perovskite-type YAlO3, stress-free, space group Pnma, pseudocubic axes a ≤ b ≤ c | r²SCAN+rVV10 (remark: this method missed its lab check) | soft-mode frequency (E ∥ a) 228 cm-1 | polar soft-mode frequency ωSM along b 239 cm-1 | soft TO mode frequency for E ∥ c 239 cm-1 | proportion of the ionic dielectric response along a arising from the soft phonon 0.65 | soft-mode fraction of the ionic dielectric constant along b 0.32 | Δε_soft/ε_ion along c 0.32
rutile TiO2 with 1 Ti replaced by Zr in a supercell of 8 formula units, (110) film at +2% biaxial strain, space group Cm, the ideal rutile cell's axes a ≤ b | r²SCAN+rVV10 (remark: this method missed its lab check; functionals disagree on how polar it is; for one orientation of the dopants; the cell is polar, so this may be a frozen ferroelectric's response; its symmetry isn't settled; r2SCAN+rVV10 missed a lab check of how strain shifts anatase's soft mode; undoped rutile TiO2 comes out much too soft) | soft-mode frequency (E ∥ a) 14 cm-1 | polar soft-mode frequency ωSM along b 14 cm-1 | soft TO mode frequency for E ∥ c 14 cm-1 | proportion of the ionic dielectric response along a arising from the soft phonon 0.33 | soft-mode fraction of the ionic dielectric constant along b 0.33 | Δε_soft/ε_ion along c 0.75